DFT results

compound & case & method & H–C separation at the saddle point for the bond that forms [Å] & O–H separation at the saddle point for the bond that breaks [Å] & smallest of the 10 scissile carbon–tungsten bond distances at the transition state [Å] & longest of the 10 scissile C–W bond lengths in the TS geometry [Å] & lower bound on ν$_{imag}$ of the transition state [cm⁻¹] & ΔZPE‡ relative to the separated reactants [eV] \\
\hline
clean W(110) surface & reaction C6H5* + H2O → C6H6 + OH* at a full inhibitor layer of C6H6 (bound by C6H6 → C6H5* + ½ H2; 2.7 per nm²), supercell area of 1.48 nm² & r²SCAN+rVV10 & 1.43 & 1.19 & 2.19 & 3.99 & 1065 & -0.01 \\